## non-crystalline InGaZnO4, Ga atom (bonded to 4 O; 3.48 Å from the defect) at an O vacancy (charge +2; the missing O was bonded to 3 In; nearest metals In at 2.1 Å, In at 2.2 Å, In at 2.2 Å, Zn at 3.0 Å and In at 3.2 Å)
r2SCAN results
remark: not checked against measurements; a learned potential made the glass; without the cell's charged background, about 0.2 eV higher per unit of positive charge; with the core hole its sign may differ
initial-state chemical shift of the Ga 1s binding energy from its mean in the defect-free film: -0.09 eV
Ga 1s binding energy shift in the initial-state approximation, relative to the same atom without the defect: -0.13 eV